Simulation summary

InGaAlAs3 (indium gallium aluminum arsenide) (Cm, monoclinic), +1% [001] uniaxial strain by GW (G0W0 from PBE) → calculated band-gap energy 1.25 eV
SnGe2SiO8 (P3, trigonal) by HSE06@PBE → calculated band-gap energy 4.72 eV
ScAlO3 (scandium aluminum oxide) (Cm, monoclinic), +1.5% biaxial strain parallel to (100), zero out-of-plane strain by DFT-PBEsol → calculated band-gap energy 3.88 eV
Sn3MgO4 (tin magnesium oxide) (R3m, rhombohedral) by PBE0 → calculated band-gap energy 2.53 eV